Computed values

| formula | case | functional | remark | log10 of an upper bound on the high-pressure rate constant in s⁻¹ (200 °C) | log10 of an upper bound on the high-pressure rate constant in s⁻¹ (300 °C) | log10 of an upper bound on the high-pressure rate constant in s⁻¹ (400 °C) |
|---|---|---|---|---|---|---|
| the gas-phase reaction [BH2(NH2)]2 → 2 BH2(NH2) | - | a collision-limit estimate on PBE0-D3(BJ) | not checked against measurements | 10.3 | 11.8 | 12.9 |
| gas-phase reaction SiMe(OH)3 → SiMe(OH)2 + OH | - | a collision-limit estimate on ωB97M(2)//PBE0-D3(BJ) | not checked against measurements | -44.4 | -33.5 | -25.8 |
| gas-phase reaction Pd(dmamp)2 → Pd(dmamp) + dmamp | dmamp: 1-dimethylamino-2-methyl-2-propoxo | a collision-limit estimate on PBE0-D3(BJ) | not checked against measurements | -18.9 | -11.6 | -6.4 |
| the gas-phase reaction RhCp(CO)(py) → RhCp(py) + CO | py: pyridine | a collision-limit estimate on CCSD(T)//PBE0-D3(BJ) | not checked against measurements | 5.1 | 7.3 | 8.8 |
| gas-phase reaction GaMe3(NMe3) → GaMe3 + NMe3 | - | a collision-limit estimate on ωB97M-V//PBE0-D3(BJ) | not checked against measurements | 9.3 | 10.8 | 11.9 |
| gas-phase reaction [SrH2]2 → 2 SrH2 | - | a collision-limit estimate on r²SCAN-D4//PBE0-D3(BJ) | not checked against measurements | -9.3 | -4.6 | -1.4 |
| the gas-phase reaction WF5(OSiMe3) → WF5 + OSiMe3 | - | a collision-limit estimate on CCSD(T)//PBE0-D3(BJ) | not checked against measurements | -31.6 | -22.7 | -16.4 |
| gas-phase reaction AuI → Au + I | - | a collision-limit estimate on PBE0-D3(BJ) | not checked against measurements | -10.5 | -6.2 | -3.1 |